At the r2SCAN+rVV10 level, As$_3$La$_4$N$_2$Sr$_2$ (space group I4/mmm) shows an E$_f$ of -1.49 eV per atom. According to r2SCAN meta-GGA, Al$_9$Ca$_3$Ga$_2$ (space group Immm) has an ε$_2$ at 3 eV excluding the intraband (Drude) term of 18 and an ε$_2$ at 5 eV excluding the intraband (Drude) term of 3.9. According to r2SCAN meta-GGA, CoGaHfNi (space group F$\bar{4}$3m) has an avg. Bader charge (Hf) of 1.50 e, an avg. Bader charge (Co) of -0.59 e, an avg. Bader charge (Ni) of -0.79 e and an avg. Bader charge (Ga) of -0.11 e. According to r2SCAN meta-GGA, YFe2AsN (space group Cmcm) has a net magnetic moment μ of 0.00 μB/atom. At the r2SCAN meta-GGA level, Ag2AuIn (space group I4/mmm) shows a compression modulus of 102 GPa. According to r2SCAN meta-GGA, Ba$_2$O$_6$SrTc (space group P2$_1$/c) has a Ba 5d projected DOS at the Fermi level (states/eV per Ba atom) of 0.037, a Sr 4d projected DOS at the Fermi level (states/eV per Sr atom) of 0.051, a Tc 4d projected DOS at the Fermi level (states/eV per Tc atom) of 0.94 and an O 2p projected DOS at the Fermi level (states/eV per O atom) of 0.11. According to r2SCAN meta-GGA, Al$_2$BaZn$_3$ (space group Cmcm) has an ε$_2$ at 3 eV excluding the intraband (Drude) term of 15 and an ε$_2$ at 5 eV excluding the intraband (Drude) term of 4.2. At the r2SCAN meta-GGA level, AlScV (space group Imma) shows an avg. Bader charge (Sc) of 1.40 e, an avg. Bader charge (V) of -0.35 e and an avg. Bader charge (Al) of -1.06 e. According to r2SCAN meta-GGA, AlCe$_3$FeS$_7$ (space group P6$_3$) has an average Bader volume per Ce atom of 19.9 Å3, an average Bader volume per Fe atom of 10.8 Å3, an average Bader volume per Al atom of 4.9 Å3 and an average Bader volume per S atom of 27.3 Å3. At the r2SCAN meta-GGA level, As$_2$CaNi$_2$ (space group I4/mmm) shows a shear modulus of elasticity of 45.5 GPa, an E-modulus of 117 GPa, a negative ratio of transverse to axial strain of 0.29, a crystallographic density D$_x$ of 6.25 g/cm3, a K of 93.7 GPa and an A$_U$ of 0.62. According to r2SCAN meta-GGA, CsF$_2$HO$_6$S$_2$ (space group C2/c) has an average volume per atom of 15.9 A^3/atom. At the r2SCAN meta-GGA level, Ca2NbN3 (space group C2/c) shows a m$_e$* at 3° from c of 0.20 m₀, an electron effective mass at 3° from the normal to the bc plane of 1.4 m₀ and an effective electron mass in the b direction of 2.3 m₀.